Computed values

* tetragonal Ba₈Mg₂InSn (space group I4/mmm, tetragonal): BLYP (remark: doubtful: it includes the strain energy of another functional's geometry) E_mix (ref. Ba₄MgIn and Ba₄MgSn, both P4/mmm) -2.996 meV per atom